Computed values

the cesium silver gold antimonide Cs3Ag2AuSb2 (space group C2/m, #12) was studied in DFT-r2SCAN, where its atomic volume equals 37.6 Å3/atom.